MgPtMnO4 in Imma, spins ferromagnetic / r2SCAN / magnetization M 0.43 μB per atom
NiCu in No. 187 / r2SCAN (remark: doubtful) / magnetization M 0.12 μB per atom
MnS2 in Pa-3 / rev-vdW-DF2 / magnetization M 0.33 μB per atom
La3Co2Ga2 in No. 57 / PBE / magnetization M 0.00 μB per atom
FeCl2, sheet, on the lattice of MgCl2 / PBE / magnetization M 1.33 μB per atom
FeCoGa2 in No. 123 / PBEsol / magnetization M 0.09 μB per atom
tetragonal FeTe in P4/nmm / r²SCAN+rVV10 / magnetization M 1.23 μB per atom
La2NiO4 in No. 69, +4.5% shear strain between [110] and [001] / r2SCAN / magnetization M 0.00 μB per atom
Zn2Co3NiO8 in No. 166 / r2SCAN / magnetization M 0.07 μB per atom
CeB6 in No. 221 / r2SCAN / magnetization M 0.13 μB per atom
MnIrAl2 in No. 123 / PBEsol / magnetization M 0.39 μB per atom
VSn2S3Se3 in P3m1, -3% biaxial strain in the (0001) plane / LDA / magnetization M 0.10 μB per atom
Fe7Pt4Ni3 in No. 6 / PBEsol / magnetization M 1.61 μB per atom
Fe3Mn6GeSi2 in No. 164, -0.75% biaxial strain in the (0001) plane / PBEsol / magnetization M 0.54 μB per atom
Ta3NbCr2N6 in No. 6, spins ferromagnetic / r2SCAN / magnetization M 0.23 μB per atom
Mn2RhCo5B2 in No. 127 / PBE / magnetization M 1.24 μB per atom